Simulation summary

At the HSE06 + spin-orbit coupling level, p-type carriers in BaMgO8Si2Sr2 (P-3m1) shows a peak τ-scaled power factor σS²/τ at 300 K of 19 ×10¹⁰ W/(m K² s), a peak τ-scaled power factor σS²/τ at 600 K of 31 ×10¹⁰ W/(m K² s) and a peak τ-scaled power factor σS²/τ at 900 K of 36 ×10¹⁰ W/(m K² s).
According to HSE06 + spin-orbit coupling, p-type carriers in pre-perovskite PTO has a (S²σ/τ)_max at T = 300 K subject to abs(S) ≥ 100 μV/K of 5.3 ×10¹⁰ W/(m K² s).
At the r²SCAN + spin-orbit coupling level, electrons in AgScF4 (P21/c) shows a peak τ-scaled power factor σS²/τ at 300 K of 3.3 ×10¹⁰ W/(m K² s), a peak τ-scaled power factor σS²/τ at 600 K of 9.2 ×10¹⁰ W/(m K² s) and a peak τ-scaled power factor σS²/τ at 900 K of 16 ×10¹⁰ W/(m K² s).
At the HSE06 + spin-orbit coupling level, p-type carriers in AlPSi (P3m1) shows a peak τ-scaled power factor σS²/τ at 300 K of 11 ×10¹⁰ W/(m K² s), a peak τ-scaled power factor σS²/τ at 600 K of 29 ×10¹⁰ W/(m K² s) and a peak τ-scaled power factor σS²/τ at 900 K of 53 ×10¹⁰ W/(m K² s).
At the r²SCAN + spin-orbit coupling level, free carriers (electrons) in Nb2O10TiU (Fddd) (remark: The electrons are so heavy that they may hop rather than move in bands, which the calculation assumes) shows a peak τ-scaled power factor σS²/τ at 300 K of 1.8 ×10¹⁰ W/(m K² s), a peak τ-scaled power factor σS²/τ at 600 K of 1.1 ×10¹⁰ W/(m K² s) and a peak τ-scaled power factor σS²/τ at 900 K of 0.74 ×10¹⁰ W/(m K² s).
According to r²SCAN + spin-orbit coupling, p-type carriers in MgO2Zn (Pmc21) has a peak τ-scaled power factor σS²/τ at 300 K of 16 ×10¹⁰ W/(m K² s), a peak τ-scaled power factor σS²/τ at 600 K of 36 ×10¹⁰ W/(m K² s) and a peak τ-scaled power factor σS²/τ at 900 K of 48 ×10¹⁰ W/(m K² s).
According to r²SCAN + spin-orbit coupling, p-type carriers in Ga2Mg3Se6 (R3) has a peak τ-scaled power factor σS²/τ at 300 K of 11 ×10¹⁰ W/(m K² s), a peak τ-scaled power factor σS²/τ at 600 K of 19 ×10¹⁰ W/(m K² s) and a peak τ-scaled power factor σS²/τ at 900 K of 22 ×10¹⁰ W/(m K² s).
According to HSE06 + spin-orbit coupling, p-type carriers in N3Sr2V (C2/c) has a peak τ-scaled power factor σS²/τ at 300 K of 13 ×10¹⁰ W/(m K² s), a peak τ-scaled power factor σS²/τ at 600 K of 23 ×10¹⁰ W/(m K² s) and a peak τ-scaled power factor σS²/τ at 900 K of 30 ×10¹⁰ W/(m K² s).